Simulation summary

Q: What does DFT (r2SCAN) give for TaHoCa<sub>2</sub>O<sub>6</sub> (P2<sub>1</sub>/c)?
A: The largest eigenvalue of κ<sub>lat</sub> (r2SCAN, phonon BTE, T = 300 K) is 3.39 W/m·K.

Q: What does DFT (r2SCAN) give for Ti<sub>2</sub>In<sub>2</sub>O<sub>7</sub> (C2/m)?
A: The largest eigenvalue of κ<sub>lat</sub> (r2SCAN, phonon BTE, T = 300 K) is 6.47 W/m·K.

Q: What does r2SCAN+rVV10 give for ZrPbO<sub>3</sub> (R-3)?
A: The largest eigenvalue of κ<sub>lat</sub> (r2SCAN, phonon BTE, T = 300 K) is 6.51 W/m·K.

Q: What does DFT (r2SCAN) give for Zn2AsI (I-42d)?
A: The largest eigenvalue of κ<sub>lat</sub> (r2SCAN, phonon BTE, T = 300 K) is 0.97 W/m·K.

Q: What does r2SCAN+rVV10 give for ordered CdSn<sub>0.5</sub>Si<sub>0.5</sub>As<sub>2</sub> (I-4)?
A: The largest eigenvalue of κ<sub>lat</sub> (r2SCAN, phonon BTE, T = 300 K) is 6.15 W/m·K.

Q: What does DFT (r2SCAN) give for ZnGeAsP (Cc) (temperature: 300, grain: 20)?
A: The largest eigenvalue of κ<sub>lat</sub> (r2SCAN, phonon BTE, T = 300 K) is 23.88 W/m·K, the lattice contribution to the thermal conductivity at 300 K (directional average, single isotope per element, r2SCAN + BTE) is 22.92 W/m·K, the four-phonon scattering fraction for heat-carrying modes at 300 K from the Boltzmann transport equation with r2SCAN is 7.5 %, the phonon mean-free-path at a normalised accumulated thermal conductivity of 0.5 at 300 K (Peierls–Boltzmann equation, r²SCAN) is 231.1 nm, the lattice contribution to the thermal conductivity along a at 300 K (Boltzmann transport, r2SCAN functional) is 22.83 W/m·K and the lattice thermal conductivity along the b axis at 300 K (BTE, r2SCAN) is 20.46 W/m·K.

Q: What does r2SCAN+rVV10 give for Cu<sub>3</sub>SbSe<sub>4</sub> (I-42m) (temperature: 300) (remark: without scattering by electrons)?
A: The largest eigenvalue of κ<sub>lat</sub> (r2SCAN, phonon BTE, T = 300 K) is 5.02 W/m·K, the lattice contribution to the thermal conductivity at 300 K (directional average, single isotope per element, r2SCAN + BTE) is 4.75 W/m·K, the lattice contribution to the thermal conductivity along a at 300 K (Boltzmann transport, r2SCAN functional) is 5.02 W/m·K, the lattice thermal conductivity along the b axis at 300 K (BTE, r2SCAN) is 5.02 W/m·K and the lattice thermal conductivity along [001] at 300 K obtained by solving the BTE with r2SCAN force constants is 4.12 W/m·K.
Experiment gives it a thermal conductivity of 3 W/(m K) and a thermal conductivity of 3 W/(m K) (stannite type, 298 K).

Q: What does DFT (r2SCAN) give for ordered Ga<sub>0.5</sub>Al<sub>0.5</sub>Sb (R3m)?
A: The largest eigenvalue of κ<sub>lat</sub> (r2SCAN, phonon BTE, T = 300 K) is 42.22 W/m·K.

Task: estimate the DFT (r2SCAN) result for ZnGaON (Pmc21).
Answer: largest eigenvalue of κ<sub>lat</sub> (r2SCAN, phonon BTE, T = 300 K) 43.30 W/m·K

Task: estimate the r2SCAN+rVV10 result for BaKSb (P-62m).
Answer: largest eigenvalue of κ<sub>lat</sub> (r2SCAN, phonon BTE, T = 300 K) 0.95 W/m·K

Task: estimate the DFT (r2SCAN) result for BiGa<sub>8</sub>As<sub>7</sub> (F-43m).
Answer: largest eigenvalue of κ<sub>lat</sub> (r2SCAN, phonon BTE, T = 300 K) 18.49 W/m·K

Q: What does DFT (r2SCAN) give for CdGa10O16 (R3m)?
A: The largest eigenvalue of κ<sub>lat</sub> (r2SCAN, phonon BTE, T = 300 K) is 8.32 W/m·K.

Task: estimate the r2SCAN+rVV10 result for Sn<sub>2</sub>ZnCaAs<sub>4</sub> (I-4).
Answer: largest eigenvalue of κ<sub>lat</sub> (r2SCAN, phonon BTE, T = 300 K) 1.67 W/m·K

Q: What does DFT (r2SCAN) give for CaAl4O7 (C2/c)?
A: The largest eigenvalue of κ<sub>lat</sub> (r2SCAN, phonon BTE, T = 300 K) is 12.23 W/m·K.

Task: estimate the DFT (r2SCAN) result for GaAs.
Answer: largest eigenvalue of κ<sub>lat</sub> (r2SCAN, phonon BTE, T = 300 K) 44.24 W/m·K and κ<sub>L</sub>(isotopically pure)/κ<sub>L</sub>(natural) − 1 (r2SCAN, 300 K) 2.34 %

Q: What does DFT (r2SCAN) give for SnGa<sub>4</sub>Sb<sub>2</sub>Te (I-42m)?
A: The largest eigenvalue of κ<sub>lat</sub> (r2SCAN, phonon BTE, T = 300 K) is 14.17 W/m·K.

Task: estimate the DFT (r2SCAN) result for Mg2Cd3TeS4 (Cmc21) (temperature: 300).
Answer: largest eigenvalue of κ<sub>lat</sub> (r2SCAN, phonon BTE, T = 300 K) 4.09 W/m·K, lattice contribution to the thermal conductivity at 300 K (directional average, single isotope per element, r2SCAN + BTE) 3.26 W/m·K, four-phonon scattering fraction for heat-carrying modes at 300 K from the Boltzmann transport equation with r2SCAN 14.7 %, phonon mean-free-path at a normalised accumulated thermal conductivity of 0.5 at 300 K (Peierls–Boltzmann equation, r²SCAN) 190.6 nm, lattice contribution to the thermal conductivity along a at 300 K (Boltzmann transport, r2SCAN functional) 2.53 W/m·K and lattice thermal conductivity along the b axis at 300 K (BTE, r2SCAN) 2.99 W/m·K

Task: estimate the DFT (r2SCAN) result for Cu2SiSe3 (Cc).
Answer: largest eigenvalue of κ<sub>lat</sub> (r2SCAN, phonon BTE, T = 300 K) 3.84 W/m·K

Task: estimate the DFT (r2SCAN) result for Na2ZnGeO4 (Pc).
Answer: largest eigenvalue of κ<sub>lat</sub> (r2SCAN, phonon BTE, T = 300 K) 7.67 W/m·K

Task: estimate the DFT (r2SCAN) result for BeZn<sub>3</sub>O<sub>4</sub> (I-42m).
Answer: largest eigenvalue of κ<sub>lat</sub> (r2SCAN, phonon BTE, T = 300 K) 23.68 W/m·K

Task: estimate the DFT (r2SCAN) result for Mg6GeO8 (Fm-3m).
Answer: largest eigenvalue of κ<sub>lat</sub> (r2SCAN, phonon BTE, T = 300 K) 14.85 W/m·K

Task: estimate the DFT (r2SCAN) result for HfTi3O8 (P-1).
Answer: largest eigenvalue of κ<sub>lat</sub> (r2SCAN, phonon BTE, T = 300 K) 4.11 W/m·K

Task: estimate the DFT (r2SCAN) result for ordered CdSe<sub>0.75</sub>S<sub>0.25</sub> (R3m).
Answer: largest eigenvalue of κ<sub>lat</sub> (r2SCAN, phonon BTE, T = 300 K) 6.11 W/m·K

Q: What does r2SCAN+rVV10 give for AgCu2AsTe4 (I-4) (temperature: 300) (remark: without scattering by electrons; metallic, and in good metals electrons carry most of the heat; the lattice part leaves out scattering by electrons, so may be too high)?
A: The largest eigenvalue of κ<sub>lat</sub> (r2SCAN, phonon BTE, T = 300 K) is 2.23 W/m·K, the lattice contribution to the thermal conductivity at 300 K (directional average, single isotope per element, r2SCAN + BTE) is 2.11 W/m·K, the lattice contribution to the thermal conductivity along a at 300 K (Boltzmann transport, r2SCAN functional) is 2.23 W/m·K, the lattice thermal conductivity along the b axis at 300 K (BTE, r2SCAN) is 2.23 W/m·K and the lattice thermal conductivity along [001] at 300 K obtained by solving the BTE with r2SCAN force constants is 1.84 W/m·K.

Task: estimate the r2SCAN+rVV10 result for chalcopyrite CdSiP<sub>2</sub>.
Answer: largest eigenvalue of κ<sub>lat</sub> (r2SCAN, phonon BTE, T = 300 K) 13.20 W/m·K

Q: What does DFT (r2SCAN) give for Pt<sub>3</sub>SrO<sub>6</sub> (Cmmm)?
A: The largest eigenvalue of κ<sub>lat</sub> (r2SCAN, phonon BTE, T = 300 K) is 43.77 W/m·K.

Task: estimate the DFT (r2SCAN) result for Sc<sub>2</sub>TeS<sub>2</sub> (Immm).
Answer: largest eigenvalue of κ<sub>lat</sub> (r2SCAN, phonon BTE, T = 300 K) 7.51 W/m·K and fraction of bulk lattice thermal conductivity retained at a grain size of 50 nm at 300 K (r2SCAN) 53.4 %

Task: estimate the r2SCAN+rVV10 result for Cd<sub>2</sub>AsI (I-42d) (temperature: 300).
Answer: largest eigenvalue of κ<sub>lat</sub> (r2SCAN, phonon BTE, T = 300 K) 0.70 W/m·K, lattice contribution to the thermal conductivity at 300 K (directional average, single isotope per element, r2SCAN + BTE) 0.69 W/m·K, four-phonon scattering fraction for heat-carrying modes at 300 K from the Boltzmann transport equation with r2SCAN 41.0 %, phonon mean-free-path at a normalised accumulated thermal conductivity of 0.5 at 300 K (Peierls–Boltzmann equation, r²SCAN) 19.5 nm, lattice contribution to the thermal conductivity along a at 300 K (Boltzmann transport, r2SCAN functional) 0.68 W/m·K and lattice thermal conductivity along the b axis at 300 K (BTE, r2SCAN) 0.68 W/m·K

Q: What does r2SCAN+rVV10 give for InSiTe3 (P-31m)?
A: The largest eigenvalue of κ<sub>lat</sub> (r2SCAN, phonon BTE, T = 300 K) is 2.48 W/m·K.

Q: What does r2SCAN+D4 give for Sb<sub>2</sub>Te<sub>2</sub>S (R-3m)?
A: The largest eigenvalue of κ<sub>lat</sub> (r2SCAN, phonon BTE, T = 300 K) is 1.87 W/m·K.

Task: estimate the r2SCAN+rVV10 result for MgAg<sub>2</sub>SiTe<sub>4</sub> (I-4).
Answer: largest eigenvalue of κ<sub>lat</sub> (r2SCAN, phonon BTE, T = 300 K) 0.93 W/m·K

Task: estimate the DFT (r2SCAN) result for perovskite InLaO<sub>3</sub>.
Answer: largest eigenvalue of κ<sub>lat</sub> (r2SCAN, phonon BTE, T = 300 K) 3.93 W/m·K